First-principles data

Task: estimate the dielectric-dependent range-separated hybrid r²SCAN result for Ti_ad on free-standing ML TiS3.
Answer: q_max (stable charge states) 2 e and minimum stable defect charge q_min 0.00 e

Q: What does ωB97M-V/SMD//B3LYP-D4 give for the wet step in which aqueous HF2⁻ breaks the Sn-O bond of Sn(CH3)2(OH)-OSn(OH)2CH3 (tin-oxo resist cluster model) (with 3 extra explicit water molecules and 1 M etchant, route where the new group first attaches to the metal) (remark: this method missed its lab check; no saddle was found, so a constrained structure stands in for it; includes the metal's uptake of water; the metal may hold too few waters; forms with a further bridge, which can be much lower, were left out)?
A: The Gibbs free energy change ΔG on going from the separated reactants to the second TS (Sn–F bond formation) at 25 °C is -5.6 kJ mol⁻¹ and the Gibbs free energy of the fourth transition state (Sn-O bond cleavage) relative to the separated reactants at 25 °C is -8.3 kJ mol⁻¹.

Q: What does rev-vdW-DF2 give for monatomic tungsten adsorbed on the Si-terminated (112) facet of tetragonal-phase WSi2 after adsorption of 14.5 oxygen atoms per square nanometer (lateral cell area: 1.24 nm²) (remark: the surface itself rearranges; the layer rearranges into a higher form than its reference, and a lower one may exist; an adsorbed state may be short-lived; the layer has a lower arrangement that the search missed; may include a further rebuilding of the surface)?
A: The shortest interfacial W–Si bond, adsorbate W to surface Si is 2.48 angstrom and the nearest-neighbour distance from adsorbate W to surface W is 2.56 angstrom.

Q: What does PBEsol + non-self-consistent spin-orbit coupling on rescaled r²SCAN geometries give for an isolated 1.23 nm thick (001) slab of PdSi [No. 62] (16 atomic planes, both surfaces ending in Si 0.73 Å above the adjacent Pd plane as cut)?
A: The Fermi-level DOS per atom is 0.525 states/(eV atom).